- Ir$_{2}$Co$_{5}$NiGe$_{4}$ (#42): SevenNet-0 (machine-learned potential) (remark: doubtful: the cell is unstable against strain in DFT) shear modulus (Hill average) 13.24 GPa, Young's modulus (Hill average) 38.64 GPa, Poisson's ratio (Hill average) 0.460, longitudinal speed of sound in a polycrystal 4.002 km/s, transverse speed of sound in a polycrystal 1.093 km/s, elastic Debye temperature 158.5 K